Calculated properties

We ran HSE06 ΔSCF on r²SCAN+rVV10 geometries on a surface Hf atom (bonded to 6 O, and to O of the adsorbate; 1.6 Å below the adsorbate-free surface's top heavy atom; one of 2 alike) beside the adsorbed product of the step O-Ti(OiPr)3* + H2O → O-Ti(OH)(OiPr)2* + iPrOH (earlier: Ti(OiPr)4 binds at O-H and loses OiPr as iPrOH) on hydroxyl-covered monoclinic HfO₂(-111) with OH densities of 2.3 nm⁻² (terminal) and 2.3 nm⁻² (bridging) (coverage = 0.76/nm2) (remark: its lab check passed, but had no case like this; the product may have lower forms; less sure for a transition metal in a compound) and found that its hafnium 4f7/2 core-electron binding energy shift (ΔCEBE) from the same level in the substrate is 0.15 eV.

When a Hf atom (in C9H17HfN2; bonded to 2 N and 5 C, and to F of the surface) of reacted HfCp(NMe2)3 (split into C9H17FHfN2 (with F from the slab, with no bond to the surface) and C2H6N (on Si)) on (2×1)-reconstructed Si(100) surface with each dimer atom capped by one F (coverage = 0.85/nm2) is calculated with r²SCAN ΔSCF on r²SCAN+rVV10 geometries (remark: not checked against measurements; other products may be lower; less sure for a transition metal in a compound), the Hf 4f7/2 BE shift vs. Hf bound to 3 N and 5 C in CpHf(NMe2)3 vapor is 1.05 eV, the initial-state part of the Hf 4f7/2 shift (relative to Hf bonded to 3 N and 5 C in gaseous HfCp(NMe2)3) is 1.84 eV and the final-state (screening) part of the Hf 4f7/2 shift (relative to Hf bonded to 3 N and 5 C in gaseous HfCp(NMe2)3) is -0.79 eV.

We ran PBEsol ΔSCF on r²SCAN+rVV10 geometries on a Hf atom (in C11H24HfN3; bonded to 3 N and 5 C, and to O of the surface) of reacted HfCp(NMe2)3 (turned into C11H24HfN3 (with H from the slab, on O)) on Ge(100)-(2×1) with every dimer capped by one OH and one H, the OH groups aligned on one side of the row (coverage = 0.78/nm2) (remark: not checked against measurements; other products may be lower; less sure for a transition metal in a compound) and found that its Hf 4f7/2 BE shift vs. Hf bound to 3 N and 5 C in CpHf(NMe2)3 vapor is -0.32 eV.